Simulation summary

According to MACE-MPA-0 (machine-learned potential), HfLaSrBaO6 (space group Cm) has a formation energy per atom of -3.15 eV per atom.